Calculated properties

DFT-PBE gives BiCuF4 (space group R-3m) (at 10 GPa) a m_e* of 1.02 m₀.

DFT-PBEsol gives BiTaK2O6 (space group Fm-3m) a m_e* of 0.26 m₀.

DFT-PBE gives PbGeTi2O6 (space group I4mm) (remark: doubtful) a m_e* of 1.40 m₀.

In the lab, SiO2 (amorphous) shows an electron mass of 0.5 m_e (film, tunnelling effective mass, thermally grown thin oxide, Fowler-Nordheim tunnelling). DFT-r2SCAN predicts that orthorhombic tridymite (SiO2) (space group C2221) (+0.5% uniaxial strain along [100]) has a m_e* of 0.55 m₀.

DFT (LDA) predicts that Al3P2As (space group P3m1) (+0.8% biaxial strain in the (0001) plane) has a m_e* of 0.32 m₀.

DFT-r2SCAN predicts that ScGaBN3 (space group P3m1) has a m_e* of 0.95 m₀.

DFT (LDA) predicts that TlCsCl3 (space group Fm-3m) has a m_e* of 0.29 m₀.

DFT (LDA) gives CdGePb2O4 (space group I4mm) a m_e* of 2.10 m₀.

DFT (LDA) predicts that Ga2AlN3 (space group P-3m1) (on the lattice of AlSc2N3) has a m_e* of 0.22 m₀.

DFT (LDA) gives θ-Al2O3 (space group C2/m) (+1.6% biaxial strain in the (001) plane, other dimensions held) a m_e* of 0.37 m₀.

DFT-PBEsol predicts that InAl5N6 (space group P4/mmm) has a m_e* of 0.40 m₀.

DFT-PBEsol gives Zr2ScAuO6 (space group Pmm2) a m_e* of 0.41 m₀.

r²SCAN+D3(BJ) gives BiLiI4 (space group C2/m) a m_e* of 0.50 m₀.

revTPSS gives GeSiO4 (space group Cc) (-1% biaxial strain in the (100) plane) a m_e* of 0.55 m₀.

DFT-PBE gives HfAl2SrO6 (space group R32) a m_e* of 0.62 m₀.

PBE+D3(BJ) gives In4TeSe2S (space group P3m1) (remark: doubtful: the gap is so narrow that the bands may be inverted) a m_e* of 0.06 m₀.

GLLB-SC gives a nanosheet of MoSeTe (+1.2% biaxial strain in its plane) a m_e* of 0.48 m₀.

DFT-PBE gives GaCuAsF (space group I212121) a m_e* of 0.15 m₀.

PBEsol+D3(BJ) predicts that Zn3BeS4 (space group P3m1) has a m_e* of 0.21 m₀.

PBE+D3(BJ) gives tetragonal LaOBiS2 (+0.75% uniaxial strain along [110]) a m_e* of 0.26 m₀.

DFT (LDA) predicts that LuKS2 (space group R-3m) (at 1 GPa) has a m_e* of 0.45 m₀.

GLLB-SC gives LiAsO3 (space group R-3c) (+1.5% biaxial strain in the (0001) plane, other dimensions held) a m_e* of 0.57 m₀.

DFT (LDA) gives h-BN (space group P63/mmc) (-3% biaxial strain in the (0001) plane) a m_e* of 0.51 m₀.

DFT-r2SCAN predicts that Ba2TiSnO6 (space group P4/mmm) (+2.4% uniaxial strain along [001], other dimensions held) (remark: doubtful) has a m_e* of 0.73 m₀.

DFT (LDA) predicts that ZrHfI8 (space group P2) (remark: doubtful) has a m_e* of 2.03 m₀.

DFT-r2SCAN predicts that a nanosheet of BiSbSe3 (-1.2% biaxial strain in its plane) has a m_e* of 0.13 m₀.

DFT-r2SCAN predicts that Sn2PbCaO6 (space group Pmm2) has a m_e* of 0.26 m₀.

DFT (LDA) predicts that cubic double perovskite NbYBa2O6 (+2% biaxial strain in the (111) plane, other dimensions held) (remark: doubtful: the result may have an error that comes from the set-up or the analysis) has a m_e* of 0.67 m₀.

DFT-r2SCAN gives Al4Se3S (space group P3m1) (-3% biaxial strain in the (0001) plane) (remark: doubtful) a m_e* of 0.61 m₀.

revTPSS gives PbRbI2Br (space group Pmmm) (at 3 GPa) (remark: doubtful) a m_e* of 0.23 m₀.

GLLB-SC gives Se5S (space group P1) (+1% uniaxial strain along [001]) a m_e* of 0.29 m₀.

DFT-PBE gives SnTiPb2O6 (space group P4mm) (+1.2% biaxial strain in the (110) plane) (remark: doubtful) a m_e* of 0.72 m₀.